DFT results

According to r2SCAN meta-GGA, a complex of Be at the Ga position and Cl at the O position in β-gallium oxide (charge state +2, O site with 3 Ga neighbours at 1.84–1.94 Å and Ga site with 4 O neighbours at 1.84–1.87 Å) (remark: such values missed their lab check, which had only other elements; the ground state's spin is unsure) has a Ga 2p XPS binding energy shift from the pristine host (initial-state approximation, one atom 2.8 Å away from the defect center) of 0.58 eV, a Ga 2p XPS binding energy shift from the pristine host (initial-state approximation, one atom 3.0 Å away from the defect center) of 1.05 eV, a Ga 2p XPS binding energy shift from the pristine host (initial-state approximation, one atom 3.2 Å away from the defect center) of 1.17 eV, a Ga 2p XPS binding energy shift from the pristine host (initial-state approximation, one atom 3.4 Å away from the defect center) of 1.18 eV, a Ga 2p XPS binding energy shift from the pristine host (initial-state approximation, one atom 4.0 Å away from the defect center) of 1.24 eV and a Ga 2p XPS binding energy shift from the pristine host (initial-state approximation, one atom 4.3 Å away from the defect center) of 1.08 eV.